Computed values

Calculations on BaSrAgAuO4 (P-1) with HSE06 yield a mixing energy relative to Sr2AgAuO4 and Ba2AgAuO4 in the C2/m structure of 2.558 meV atom⁻¹.